Simulation summary

crystal  symmetry  case  method  remark  result
α-quartz SiO2  P3221  Al on Si's site next to Mg on Si's site, charge -1, C1 symmetry, atom: the defect's Al, with 4 O as neighbours  r2SCAN meta-GGA  -  ω_E (stiffest axis, all other atoms clamped) 657 1/cm; ν̃_E (intermediate-stiffness axis, all other atoms fixed) 545 1/cm; Einstein wavenumber along the softest principal axis (all other atoms fixed) 420 1/cm
α-alumina  R-3c  C-F pair (C(Al)–F(O)), charge 0, C1 symmetry, atom: the defect's C, with 3 O and 1 Al as neighbours  r2SCAN meta-GGA  -  ω_E (stiffest axis, all other atoms clamped) 878 1/cm; ν̃_E (intermediate-stiffness axis, all other atoms fixed) 729 1/cm; Einstein wavenumber along the softest principal axis (all other atoms fixed) 697 1/cm
4H-silicon carbide  -  N-O pair (N(C)–O(C)), 4H polytype, charge +1, C1 symmetry, atom: the defect's N, with 3 Si as neighbours  PBEsol at r2SCAN's lattice  -  ω_E (stiffest axis, all other atoms clamped) 679 1/cm
IGZO (InGaZnO4)  P2/m  Si-Si pair (Si(Ga)–Si(Ga)), Ga and Zn ordered in rows, charge +2, Ci but nearly C2h symmetry, atom: the other of the defect's two Si, with 4 O as neighbours  r2SCAN meta-GGA  -  ω_E (stiffest axis, all other atoms clamped) 669 1/cm; ν̃_E (intermediate-stiffness axis, all other atoms fixed) 633 1/cm; Einstein wavenumber along the softest principal axis (all other atoms fixed) 574 1/cm
monoclinic HfO2  P21/c  Si on Hf's site next to interstitial Cu, charge +1, C1 symmetry, atom: the defect's Si, with 5 O and 1 Cu as neighbours  r2SCAN meta-GGA  the structure may be metastable in r2SCAN  ω_E (stiffest axis, all other atoms clamped) 588 1/cm; ν̃_E (intermediate-stiffness axis, all other atoms fixed) 505 1/cm; Einstein wavenumber along the softest principal axis (all other atoms fixed) 373 1/cm
diamond cubic Si  Fd-3m  C on Si's site next to Te on Si's site, charge 0, C3v symmetry, atom: the defect's C, with 3 Si as neighbours  r2SCAN meta-GGA  -  ω_E (stiffest axis, all other atoms clamped) 714 1/cm; ν̃_E (intermediate-stiffness axis, all other atoms fixed) 698 1/cm; Einstein wavenumber along the softest principal axis (all other atoms fixed) 327 1/cm
β-silicon nitride  -  Hf-Si pair (Hf(Si)–Si(N)), charge +3, Cs symmetry, atom: the defect's Si, with 4 N and 1 Si as neighbours  r2SCAN meta-GGA  further local modes may be missing  ω_E (stiffest axis, all other atoms clamped) 711 1/cm; ν̃_E (intermediate-stiffness axis, all other atoms fixed) 552 1/cm; Einstein wavenumber along the softest principal axis (all other atoms fixed) 471 1/cm
germanium-I  -  H-O pair (H(i)–O(i)), at the measured lattice, charge +1, C2 symmetry, atom: the defect's O, with 1 H and 2 Ge as neighbours  r2SCAN meta-GGA  -  ω_E (stiffest axis, all other atoms clamped) 912 1/cm; ν̃_E (intermediate-stiffness axis, all other atoms fixed) 663 1/cm; Einstein wavenumber along the softest principal axis (all other atoms fixed) 111 1/cm
β-gallium oxide  -  C-N pair (C(O)–N(O)), charge +3, at a 3-fold site of O, C1 symmetry, atom: the defect's N, with 1 C and 2 Ga as neighbours  r2SCAN meta-GGA  the structure may be metastable in r2SCAN  ω_E (stiffest axis, all other atoms clamped) 1064 1/cm; ν̃_E (intermediate-stiffness axis, all other atoms fixed) 640 1/cm; Einstein wavenumber along the softest principal axis (all other atoms fixed) 401 1/cm
c-indium oxide  -  C-H pair (C(O)–H(i)), charge +1, C1 symmetry, atom: the defect's H, with 1 C and 1 In as neighbours  r2SCAN meta-GGA  -  ω_E (stiffest axis, all other atoms clamped) 2753 1/cm; ν̃_E (intermediate-stiffness axis, all other atoms fixed) 1172 1/cm; Einstein wavenumber along the softest principal axis (all other atoms fixed) 893 1/cm
disilicon dinitride oxide (Si2N2O)  Cmc21  vacancy-H pair (V(N)–H(i)), charge -2, C1 symmetry, atom: the defect's H, with 1 Si as neighbours  r2SCAN meta-GGA  -  ω_E (stiffest axis, all other atoms clamped) 1773 1/cm; ν̃_E (intermediate-stiffness axis, all other atoms fixed) 1029 1/cm; Einstein wavenumber along the softest principal axis (all other atoms fixed) 912 1/cm
zinc-blende gallium phosphide  F-43m  interstitial H atom (H(i)), charge -1, C3v symmetry, atom: the defect's H, with 1 Ga as neighbours  r2SCAN meta-GGA  -  ω_E (stiffest axis, all other atoms clamped) 1317 1/cm; ν̃_E (intermediate-stiffness axis, all other atoms fixed) 809 1/cm; Einstein wavenumber along the softest principal axis (all other atoms fixed) 808 1/cm